Calculated properties

r2SCAN gives Zr₃SiO₈ (Pmmm) (lattice parameters set to Zr₃TiO₈ values) a mean nearest-neighbour (NN) spacing of 2.096 Å and an average distance from the Si site to its 8 nearest neighbors of 2.064 Å.
PBEsol predicts that CoNiGeSi (P2₁) (+2% biaxial strain in (001), no Poisson relaxation) has a mean nearest-neighbour (NN) spacing of 2.354 Å, a shortest Co nearest-neighbour distance of 2.313 Å and a longest Co bond length in the first coordination shell of 2.855 Å.
PBE gives GaYO₃ (R3̄c) (lattice parameters set to GaInO₃ values) a mean nearest-neighbour (NN) spacing of 2.020 Å and an average distance from the Y site to its 3 nearest neighbors of 2.194 Å.
PBE gives Ga₂InN₃ (P3̄m1) (lattice parameters set to Sc₂InN₃ values) a mean nearest-neighbour (NN) spacing of 2.276 Å and an average distance from the Ga site to its 6 nearest neighbors of 2.254 Å.